First-principles data

compound; space group; system; theory; remark; result
amorphous In-Ga-Zn oxide (In:Ga:Zn = 4:2:3); -; "O atom (of a hydroxyl; neighbours In at 2.26 Å (which has 5 O), In at 2.27 Å (6 O), In at 2.31 Å (4 O); H at 0.997 Å; 1.0 Å from the defect) at an O vacancy holding two H (charge +2; as one H on metal and a hydroxyl; the missing O was bonded to 3 In; nearest metals In at 2.0 Å, In at 2.2 Å, In at 2.2 Å, Ga at 3.0 Å and Zn at 3.1 Å)"; HSE06 ΔSCF on r²SCAN geometries; "a learned potential made the glass; without the cell's charged background, about 0.2 eV higher per unit of positive charge"; core-level O 1s binding-energy shift (relative to its element's mean in the defect-free film) 1.42 eV
amorphous 1:4:1 indium-gallium-zinc oxide; -; "O atom (bonded to 1 In and 2 Ga; 3.33 Å from the defect) at an O vacancy (charge 0; the missing O was bonded to 1 In and 2 Ga; nearest metals Ga at 1.6 Å, Ga at 1.7 Å, In at 2.0 Å, Ga at 3.0 Å and Ga at 3.3 Å)"; LAK on r²SCAN geometries; "such values missed their lab check; a learned potential made the glass"; quadrupole coupling C_Q of ¹⁷O 4.62 MHz
amorphous HfO2 surface with an OH density of 6.7 nm⁻²; -; "reaction O-H* + HfCp2Me2 → O-Hf(C5H5)Me2* + CpH (HfCp2Me2 = bis(cyclopentadienyl)dimethylhafnium) at a full inhibitor layer of aniline (bound by aniline + OH* → C6H6N* + H2O; 4.2 per nm²), less one molecule per cell,, 1.19 nm² periodic slab, gas held at 10 Pa"; transition-state theory on ωB97M-V//r²SCAN+rVV10; "not checked against measurements; a surface atom is drawn up, over an unknown barrier; an unconfirmed saddle; one patch of a glass that a learned potential made; with estimated vibrations"; "log10 of the net rate per site in s⁻¹, ignoring competing reactions (150 °C) -27.4; log10 of the net rate per site in s⁻¹, ignoring competing reactions (250 °C) -22.7; log10 of the net rate per site in s⁻¹, ignoring competing reactions (350 °C) -19.4"
WOBr3 + Br⁺ dissociation channel of the isolated, rearranged WOBr4⁺ ion; -; -; ωB97M-V//ωB97X-D3(BJ); not checked against measurements; dissociation energy at 0 K 4.19 eV
fourth transition state in the aqueous cleavage of the Si-O bond of SiF3-OSi(OH)3 (a cluster model of SiO2) by NH3; -; "3 further explicit waters, etchant at 1 mol/L, associative path; at this point: H transfer"; B3LYP-D4/C-PCM; -; "Si-O distance (bond to the leaving group) 1.854 Å; magnitude of the imaginary frequency 580 cm-1"
hydroxylated monoclinic ZrO2(-111) facet bearing 4.5 bridging OH groups per square nanometer; -; "reaction O-H* + Ru(tmm)(CO)3 → O-Ru(CO)3(tmm·H)* (Ru(tmm)(CO)3 = tricarbonyl(trimethylenemethane)ruthenium) at a full inhibitor layer of acetylacetone (enol) (bound by Hacac + OH* → C5H7O2* + H2O; 3.0 per nm²), A = 1.33 nm² per cell"; ωB97M-V//r²SCAN+rVV10; "not checked against measurements; from a constrained structure, not a true saddle"; "transition-state energy (relative to the separated reactants) 3.13 eV; activation barrier (from the adsorbed state) 3.65 eV; shift of the transition-state energy by the inhibitor (inhibited less uninhibited surface, each at its best site) 2.68 eV"
Si; -; substitutional technetium, charge 0, spin 1/2, about D2d symmetry, nucleus: Si with 4 Si at 2.35 to 2.36 Å, 3.86 Å from the atom with the most spin, mean of 4 alike; DD-PBE0 on HSE06 geometries; the isotropic part lacks core polarization; "isotropic ²⁹Si hyperfine coupling a -26.7 MHz; axial ²⁹Si hyperfine coupling b (A∥ = a + 2b) -3.26 MHz"
anion dissociation (WCl5(NH2)⁻ → WCl4(NH2)⁻ + Cl, gas phase); -; -; ωB97M-V//ωB97X-D3(BJ); "not checked against measurements; far from the other functionals"; dissociation energy at 0 K 2.61 eV
free-standing HfO2 slab (parent phase: polar orthorhombic Pca21, orientation: (001), cation layers: 6); -; bulk P ∥ c, 1×2 cell, 2 × [OH⁻(ads) on the +P face, H⁺(ads) on the −P face] + 2 La_Hf + 1 V_O per 52 Å² cell, central layers doped; r²SCAN on r²SCAN+rVV10 geometries; "not checked against measurements; the doped film is only metastable; sensitive to the arrangement of H; its sign can depend on which middle layer the dopants took"; change on doping in the vacuum-level step (polarization's positive face minus polarization's negative face) -1.54 eV
A-type La2O3; -; interstitial hydrogen, charge 0, spin 1/2, about D3d symmetry, nucleus: O with 4 La at 2.35 to 2.44 Å and 1 H at 2.47 Å, 2.47 Å from the atom with the most spin, mean of 6 alike; r²SCAN on HSE06 geometries; this charge is never the stable one; "quadrupole coupling eQVzz/h of ¹⁷O -0.42 MHz; net spin on the atom (in its Voronoi cell) 0.057 electrons"
methylated amorphous SiO2 with 2.8 × 10¹⁴ Si-CH3/cm² and 1.4 × 10¹⁴ OH/cm² (SiOCH model); -; reaction O-H* + Hf(MeCp)2Me2 → O-Hf(MeCp)2Me* + CH4 (Hf(MeCp)2Me2 = dimethylbis(methylcyclopentadienyl)hafnium), A = 1.45 nm² per cell; optB88-vdW//r²SCAN+rVV10; "not checked against measurements; one patch of a glass that a learned potential made; the slab may have a lower form"; "reaction energy (from the separated reactants to the adsorbed products) -3.06 eV; reaction energy (from the separated reactants to the separated products) -2.84 eV; desorption energy of the gaseous product 0.21 eV"
bare Ir(111); -; "Cl atom (in Cl5W; bonded to W) of reacted WCl6 (split into Cl5W (on Ir) and Cl (on Ir)), coverage 0.98 per nm²"; PBEsol ΔSCF on r²SCAN+rVV10 geometries; "not checked against measurements; other products may be lower; a charge-transfer final state, so the main line may lie higher"; core-level Cl 2p3/2 binding-energy shift (relative to Cl bonded to W in gaseous WCl6, after adding the adsorbate-free surface's work function) -2.22 eV
a-InGaZnO4 cooled at a rate of 270 × 10¹² K/s; -; "O atom (bonded to 2 In and 1 Ga; 3.04 Å from the defect) at interstitial H (charge +1; as a hydroxyl; nearest metals In at 2.6 Å, In at 2.7 Å, In at 2.8 Å, Ga at 2.8 Å and Zn at 2.9 Å)"; HSE06 on r²SCAN geometries; "such values missed their lab check; a learned potential made the glass; includes a lasting rearrangement of the glass"; quadrupole coupling C_Q of ¹⁷O 5.29 MHz
Pca2_1 HfO2:(La,Y) with 6.25% La and 6.25% Y on the cation sublattice and 3.12% charge-compensating V_O on the O sublattice; -; stress-free, Hf28La2Y2O62 SQS supercell, one configuration; r2SCAN meta-GGA; not checked against measurements; "lattice constant a 5.257 Å; lattice constant b 5.098 Å; lattice constant c 5.143 Å"
reaction Mo(Cp)* → Mo* + (Cp)* on Mo(321); -; -; harmonic transition-state theory on optB88-vdW//rev-vdW-DF2; the same calculation in rev-vdW-DF2 missed its lab check on barriers; "log10 of the forward rate constant in s⁻¹ (200 °C) 10.0; log10 of the forward rate constant in s⁻¹ (300 °C) 10.5; log10 of the forward rate constant in s⁻¹ (400 °C) 10.9; log10 of the backward rate constant in s⁻¹ (300 °C, per site at unit coverages) 7.6"
Pt2MgCa2; Immm; -; DFT (PBEsol); not checked against measurements; "electron-phonon coupling constant λ 0.201; transport electron-phonon coupling constant λ_tr (along a) 0.197; transport electron-phonon coupling constant λ_tr (along b) 0.217; transport electron-phonon coupling constant λ_tr (along c) 0.184; logarithmic average phonon energy ω_log 12.8 meV"
aqueous-phase reaction in which peroxyacetic acid oxidizes the Ge-Ge bond of the germanium model cluster Ge(OH)3-GeH3; -; extra explicit H2O: 3, etchant: 1 mol/L, reaction type: multistep oxidation; B3LYP-D4/C-PCM; "this method missed its lab check; ωB97M-V's barriers for Ge and SiGe are far above those from measured etch rates"; Gibbs energy rise at 25 °C (between the two points that set ωB97M-V's barrier) 90.7 kJ/mol
amorphous Ga-Zn oxide (Ga:Zn = 1:1); -; "O atom (neighbours Ga at 1.84 Å (which has 3 O), Ga at 1.86 Å (4 O), Zn at 2.14 Å (4 O); 1.97 Å from the defect) at an O vacancy (charge +1; the missing O was bonded to 2 Ga and 1 Zn; nearest metals Ga at 1.5 Å, Ga at 2.0 Å, Zn at 2.1 Å, Ga at 3.3 Å and Ga at 3.4 Å)"; HSE06 on r²SCAN geometries; "a learned potential made the glass; this form is never the stable one in HSE06"; "net s spin on the atom (in its PAW sphere) 0.004 electrons; net p spin on the atom (in its PAW sphere) 0.054 electrons"
amorphous 5:1:3 indium-gallium-zinc oxide; -; O atom (neighbours Ga at 1.89 Å (which has 4 O), Zn at 2.10 Å (4 O), In at 2.24 Å (6 O), In at 2.27 Å (6 O)), non-defective cell, melt-quench realization 3, spectrum broadened by 1 eV, photon energies calibrated using the experimental ZnO peak; r²SCAN with a full core hole; "not checked against measurements; a learned potential made the glass"; "peak cross-section of the O K-edge absorption (1st of 2 peaks) 1.11 Mb; peak cross-section of the O K-edge absorption (2nd of 2 peaks) 0.88 Mb"
gaseous CHI⁺; -; doublet, cation of: iodomethylene; ωB97X-D3(BJ); -; "harmonic wavenumber (mode 1 of 3 in ascending order) 744 cm-1; harmonic wavenumber (mode 2 of 3 in ascending order) 850 cm-1; harmonic wavenumber (mode 3 of 3 in ascending order) 3168 cm-1"
a-In-Zn-O (cation ratio In:Zn = 1:2); -; O atom (bonded to 1 In and 3 Zn at 1.95 to 2.32 Å), sample 1, generated by quenching, no defect introduced; LAK on r²SCAN geometries; "such values missed their lab check; a learned potential made the glass"; quadrupole coupling C_Q of ¹⁷O -1.86 MHz
AlAu; P21/m; 0.2 at.% excess Al, monoclinic angle β = 92°; r²SCAN + transition-state theory with r²SCAN vibrations; "this method missed its lab check on diffusion in compounds; a lower path may exist"; "Arrhenius activation energy at 300 °C of the net-transport (not tracer) diffusivity of Al (along b) 0.91 eV; log10 of the net-transport (not tracer) diffusivity of Al in cm²/s at 100 °C (along b) -19.1; log10 of the net-transport (not tracer) diffusivity of Al in cm²/s at 300 °C (along b) -14.9; log10 of the net-transport (not tracer) diffusivity of Al in cm²/s at 400 °C (along b) -13.6; prefactor of the net-transport (not tracer) diffusivity of Al (along b) 1e-07 cm²/s; activation volume of the net-transport (not tracer) diffusivity of Al (along b) 0.62 atomic volumes"
a-In-Ga-O (cation ratio In:Ga = 1:1); -; "O atom (bonded to 2 In and 2 Ga; 2.51 Å from the defect) at an O vacancy holding one H (charge -1; as H on metal; the missing O was bonded to 3 In and 1 Ga; nearest metals In at 2.0 Å, Ga at 2.1 Å, In at 2.2 Å, In at 2.4 Å and Ga at 3.2 Å)"; LAK on r²SCAN geometries; "such values missed their lab check; a learned potential made the glass; it may ionize in a larger cell; metals trap two of the electrons, and in HSE06 such forms are almost never as stable as charge +1"; quadrupole coupling C_Q of ¹⁷O 3.11 MHz
the gas-phase dissociative ionization e⁻ + AlMe2(OSiH3) → AlMe(OSiH3) + CH3⁺ + 2 e⁻; -; -; B2GP-PLYP-D3(BJ)//ωB97X-D3(BJ); not checked against measurements; thermochemical threshold energy at 0 K 13.22 eV
surface reaction SiClN(C(CH3)(NCH3))(CH3)(ads) → SiN(C(CH3)(NCH3))(CH3)(ads) + Cl(ads) on NiSi(111) (Ni/Si termination); -; -; RPBE//rev-vdW-DF2; "the surface itself rearranges; the top lies below the separated reactants or products"; activation barrier from the adsorbed reactant -0.14 eV
zinc-blende GeSi; -; rhenium substituting for silicon; DD-RSH-CAM; unreliable, as a larger cell changes the relaxation energy greatly; mean phonon energy (electron capture at charge 0) 30 meV
amorphous Ga-Zn oxide (Ga:Zn = 1:5); -; "O atom (bonded to 2 Ga and 1 Zn; 2.87 Å from the defect) at interstitial H (charge -1; as H on metal; nearest metals Zn at 1.6 Å, Zn at 1.8 Å, Zn at 1.9 Å, Zn at 3.3 Å and Zn at 3.4 Å)"; LAK on r²SCAN geometries; "such values missed their lab check; a learned potential made the glass; usually not the lowest form at this charge; the sign means little, as η is near 1"; quadrupole coupling C_Q of ¹⁷O -4.31 MHz
vertical stack of monolayer BN (top) and polar monolayer CuBiP2Se6 (bottom); -; √7×√7 supercell stacked on 1×1 with a 19° rotation, lattice mismatch taken up by the polar layer, whose dipole points towards the BN on its side with Cu; rev-vdW-DF2; not checked against measurements; "valence band offset (BN's edge minus the polar layer's) -0.454 eV; valence band edge of BN relative to the vacuum below the polar layer -6.492 eV; conduction band offset (BN's edge minus the polar layer's) 3.023 eV; conduction band edge of BN relative to the vacuum below the polar layer -1.852 eV"
gas-phase reaction Ni(tfac)2 → Ni(tfac) + tfac; -; tfac: trifluoroacetylacetonato; a collision-limit estimate on PBE0-D3(BJ); "not checked against measurements; a ground state's spin is unsure"; "log10 of an upper bound on the high-pressure rate constant in s⁻¹ (200 °C) -18.1; log10 of an upper bound on the high-pressure rate constant in s⁻¹ (300 °C) -11.0; log10 of an upper bound on the high-pressure rate constant in s⁻¹ (400 °C) -6.1"
[Bi(OH)2(H2O)4]+ in water; -; roughly octahedral, singlet; ωB97M-V/SMD//B3LYP-D4 with no outer waters; -; "intrinsic atomic orbital charge on Bi 1.75 e; mean intrinsic atomic orbital charge per water ligand 0.10 e; mean intrinsic atomic orbital charge per hydroxide ligand -0.57 e; intrinsic atomic orbital charge on the most positive H 0.431 e"
AlN; -; nitrogen interstitial, charge 0, spin 1/2, about Cs symmetry, nucleus: N with 1 N at 1.36 Å and 2 Al at 1.83 to 1.84 Å, part of the defect and with the most spin; PBEsol on HSE06 geometries; -; "isotropic ¹⁴N hyperfine coupling a 11.3 MHz; axial ¹⁴N hyperfine coupling b (A∥ = a + 2b) 27.8 MHz; quadrupole coupling eQVzz/h of ¹⁴N -4.73 MHz; net spin on the atom (in its Voronoi cell) 0.549 electrons"
[ZnBr(H2O)5]+ in water; -; singlet state, octahedral geometry; ωB97M-V/SMD//B3LYP-D4 with no outer waters; -; "HOMO energy -9.527 eV; LUMO energy (may be a diffuse state) 0.422 eV; continuum solvation energy -375.4 kJ/mol; dipole moment (about the center of mass) 16.35 D"